Calculated properties

According to r²SCAN, a neutral W vacancy in ZrWN2 (P-6m2) (32-atom cell) has a density of states within about 0.4 eV of the Fermi level of 0.368 states/eV per atom. According to r²SCAN, Mg₄PBr₅ (P6̄2m, No. 189) has a theoretical smallest direct gap of 2.791 eV. At the PBEsol level, a neutral Ge-on-Sn antisite defect in ordered Sn₀.₂₅Ge₀.₇₅ (P6₃mc, No. 186) (in the tin-rich limit, using a cell of 32 atoms) shows a defect formation energy of -0.15 eV. At the LDA level, the (10-10) surface of ZrTiN2 (R-3m) (3.6 Å film) shows a density of states within about 0.2 eV of the Fermi level of 0.665 states/eV per atom. According to PET-OMat-S (machine-learned potential), Ta₄C₃P (Pm3̄m, No. 221) has a shear modulus (Hill average) of 114.7 GPa, a Young's modulus (Hill average) of 299.9 GPa and a highest zone-centre vibration of the computed cell of 514.5 cm⁻¹. At the PBE level, TiAg3 (Imm2) (remark: doubtful: the cell and its end members may not have kept one structure) shows an energy of mixing from Ti and Ag in the P63/mmc structure of 144.4 meV/atom. At the r²SCAN level, Pb substituting for Tl in NaTlIn₂C₂ (P6̄m2, No. 187) (sublattice concentration 1/4) shows a substitution energy of 0.36 eV. At the PBE level, the (010) facet of ordered Hf₀.₅Zr₀.₅O₂ (P2₁/m, No. 11) (5.4-Å-thick slab) shows a surface energy of 1.58 J/m2.